First-principles data

non-crystalline InGaZnO4 formed by cooling at 3 kelvin per picosecond, Ga atom (neighbours O at 1.80, 1.82, 1.84 and 1.93 Å; nearest metal In at 2.98 Å; 2.61 Å from the defect) at interstitial H (charge 0; as H on metal; nearest metals Zn at 1.8 Å, Ga at 2.1 Å, Ga at 2.4 Å, Ga at 2.6 Å and Ga at 3.3 Å) | HSE06 on r²SCAN geometries (remark: a learned potential made the glass; the structure isn't a minimum in HSE06; this form is never the stable one in HSE06) | s-like net spin within the atom's PAW radius -0.001 electrons | l = 1 projected spin population in the atom's PAW augmentation sphere -0.002 electrons | d contribution to the atomic spin moment inside the PAW sphere 0.000 electrons
CH3C(CH)N(ads) → CH3CN(ads) + CH(ads) on Ni(111) | RPBE//rev-vdW-DF2 | transition-state energy relative to the adsorbed reactant 0.94 eV
aqueous F⁻ attack on cluster-modeled low-k organosilicate (Si(OSiH3)(OH)2-CH3) with Si-C bond rupture, 3 extra explicit H2O, [etchant] = 1 M, associative pathway | DLPNO-CCSD(T)/CBS//B3LYP-D4 plus ωB97M-V/SMD solvation (remark: this method missed its lab check) | Δ‡G at 25 °C (greatest increase from the reactants or any preceding local minimum) 166.1 kJ mol⁻¹ | lg(k/s⁻¹) per bond from Eyring theory at 25 °C and c(etchant) = 1 mol/L -16.3
free pair of neutral vanadium and manganese atoms, b = 0 trajectory on the lowest electronic state found, as a function of relative translational energy | scalar-relativistic ωB97M-V (remark: not checked against measurements) | minimum internuclear distance at a collision energy of 1000 eV 0.507 Å | minimum internuclear distance at a collision energy of 3000 eV 0.3414 Å
N(CH3)3 transfer from adsorbed AlH(N(CH3)3) to the Al-terminated Al3Ta(110) surface (leaving adsorbed AlH) | RPBE//rev-vdW-DF2 | transition-state energy relative to the adsorbed reactant 0.57 eV
InN [P63mc], (10-10) IDB*, p = 10×10²⁰ cm⁻³ | r2SCAN meta-GGA (remark: not checked against measurements) | fault energy per unit area 208 mJ/m²
clean (100) facet of TiN, ordered monolayer of the amine C12H27N (R-NH2 → RNH2*, R = dodecyl), areal density 3.74 nm⁻², 1-molecule supercell | rev-vdW-DF2 | n(gauche) for the tail bonds 0 per cell | average number of molecule–surface bonds 1 per molecule | N(molecule)–Ti(surface) bond length 2.32 Å
(0001) surface of β-Si3N4 with NH2 and NH coverages of 6.0 and 6.0 nm⁻², Si atom (in ClH7HfN3Si; bonded to 2 H, 2 N and Cl) of the adsorbed product of the step Hf-N-H* + SiH2Cl2 → Hf-N-SiH2Cl* + HCl (earlier: HfCl4 binds at N-H and loses Cl as HCl, then NH3 replaces the grafted group's Cl with NH2, releasing HCl (three times)), adsorbed at an areal density of 0.67/nm² | r²SCAN ΔSCF on r²SCAN+rVV10 geometries (remark: not checked against measurements; the product may have lower forms) | Si 2p3/2 XPS chemical shift vs. Si bonded to 2 H and 2 Cl in SiH2Cl2 vapor -4.82 eV | ΔE_initial(Si 2p3/2) relative to Si bonded to 2 H and 2 Cl in SiH2Cl2(g) -3.55 eV | relaxation part of the Si 2p3/2 XPS chemical shift relative to silicon bonded to 2 hydrogen and 2 chlorine atoms in gas-phase SiH2Cl2 -1.27 eV